Computed values

formula, symmetry, case, method, result
magnesium nickel fluoride (MgNi2F6), "P4_2/mnm, No. 136", (210) surface, r2SCAN+U, surface energy σ 0.91 J/m^2
Mo3Mn3B4, Amm2, -, r2SCAN meta-GGA, shear modulus 184 GPa; elastic modulus 443 GPa
intermetallic La2Al7, "P-3m1, No. 164", -, r2SCAN meta-GGA, net spin moment 0.00 Bohr magnetons per atom
Cs2MnTe2, Ibam, -, r2SCAN meta-GGA, shear modulus 6 GPa; elastic modulus 15 GPa
AlHf4N3, P63/mmc, "wavelength: 555, thickness: 200", GGA-PBEsol, plasma energy (minimum over polarisation directions) 2.79 eV; ratio of the second-largest to the largest principal plasma energy 0.92; 555 nm reflectivity 66 %; localized surface plasmon resonance quality factor −ε1/ε2 at 555 nm 0.44; lightness in CIE L*a*b* colour space 84.7; color coordinate a* -6
magnesium tin oxide (MgSn2O5), "Cmcm, No. 63", -, r2SCAN meta-GGA, "BTE-calculated LTC along the a axis at 300 K using r2SCAN 11.49 W m⁻¹ K⁻¹; b-axis κl at T = 300 K obtained by solving the BTE with the r²SCAN functional 10.02 W m⁻¹ K⁻¹; κL,c(300 K) from DFT (r2SCAN) + phonon BTE 11.69 W m⁻¹ K⁻¹; thermal-conductivity-weighted median phonon mean free path at 300 K from r2SCAN BTE calculations 99.6 nm; isotopically pure average lattice thermal conductivity at 300 K (r2SCAN, BTE) 11.19 W m⁻¹ K⁻¹; τ_4ph⁻¹/τ_tot⁻¹ for heat-carrying modes (r2SCAN-BTE, T = 300 K) 10.2 %"
Dion–Jacobson layered perovskite rubidium calcium niobate, -, -, r2SCAN meta-GGA, electronic dielectric constant 4.19; lowest zone-centre optical mode frequency -128 cm⁻¹; ω_max(Γ) with LO–TO splitting 938 cm⁻¹
cubic SrZrO3, Pm-3m, -, HSE06 hybrid DFT, calculated minimum direct band gap 5.27 eV
magnesium cobalt boride (Mg2Co5B4), "Pbam, No. 55", -, "PBEsol, at 300 K with vibrations", V(300 K) from PBEsol including phonons 9.35 A^3/atom
Ni5Al2Ge, Cmmm, spin-orbit: if heavy, r2SCAN with the coupling to phonons, "Sommerfeld coefficient γ (r2SCAN, SOC-corrected where applicable) 15.07 mJ/(mol K²)"
silver zinc gallium telluride (AgZnGaTe3), "I-42d, No. 122", -, r2SCAN+rVV10, shear modulus 20 GPa; elastic modulus 53 GPa
intermetallic Nb2Mn3Ir, "P6_3/mmc, No. 194", -, r2SCAN meta-GGA, bulk elastic modulus 164 GPa